Compound, Symmetry, Functional, Volume [Å³/atom]
SrTa2N2, "R-3m, No. 166", r2SCAN, 14.3